Calculated properties

AgAuCaLa (F-43m), at the lattice parameters of SrCaAuAg; DFT (PBEsol); calculated band gap 0.0 eV
GeGa4STe6 (P-3m1); TASK; calculated band gap 0.0 eV
FeNbAs (F-43m); r2SCAN meta-GGA; electron effective mass 0.31 electron masses
AlTiSc2N (P4/mmm); DFT (PBEsol); phonon-limited resistivity at 300 K 32 μΩ cm
Zn4PdIr2 (I4/mmm); DFT (PBEsol); lowest optical phonon at the zone centre (negative if imaginary) 45.70 cm⁻¹; resistivity from phonons at 300 K (in the basal plane) 5.904 μΩ cm; resistivity from phonons at 300 K (along c) 13.01 μΩ cm; electron-phonon coupling constant λ 0.124; electrons' mean free path at 300 K 30.79 nm
Ti2HfC3 (P-3m1); optPBE-vdW; volume 13 Å³ per atom
VFeIrPt (Pmmm); WC (remark: doubtful); calculated band gap 0.0 eV
Zr3TaCN3 (Pmm2), at the lattice parameters of HfZr3CN3; DFT (PBEsol) (remark: doubtful: the k-mesh, or the interpolation on it, may be too coarse); density of states within about 0.2 eV of the Fermi level 0.330 states/eV per atom
α-cristobalite SiO2 (P4_12_12), (110) plane strained biaxially by -1%; DD-r²SCANH; calculated band gap 10.5 eV; vs measured: unstrained SiO2 (phase not stated): band gap 9.2 eV
HgZnSe2 (P3m1), at the lattice parameters of CdHgSe2; DFT (PBEsol); lowest optical phonon at the zone centre (negative if imaginary) 24.98 cm⁻¹
Mg4TeSe3 (Pm-3m); HSE06 hybrid DFT; calculated band gap 2.0 eV
Ni2IrNbTa2 (I4mm); optB88-vdW; density of states within about 0.4 eV of the Fermi level 0.919 states/eV per atom
arsenopyrite-type RuSbTe; PET-OMat-S+D3(BJ) (machine-learned potential); mean lattice thermal conductivity at 300 K 18.89 W/(m K); mean lattice thermal conductivity at 300 K with a single isotope of each element 20.04 W/(m K)
Lu4Ba3O9 (R32), (0001) plane strained biaxially by +2%; r2SCAN meta-GGA; lattice constant a 6.119 Å; lattice constant c 24.66 Å; density 7.823 g/cm³; mean distance to the nearest neighbour 2.288 Å; shortest distance from Ba to its first shell of neighbours 2.751 Å; longest distance from Ba to its first shell of neighbours 2.866 Å
fluorite-type PtSn2 (Fm-3m), +2% biaxial strain in the (111) plane; PET-OMAD-S (machine-learned potential); lowest optical phonon at the zone centre (negative if imaginary) 117.3 cm⁻¹
Ca6GeO8 (Fm-3m); r2SCAN meta-GGA; lattice constant a 9.399 Å; density 3.528 g/cm³; mean distance to the nearest neighbour 2.171 Å; mean distance from Ca to its 6 nearest neighbours 2.371 Å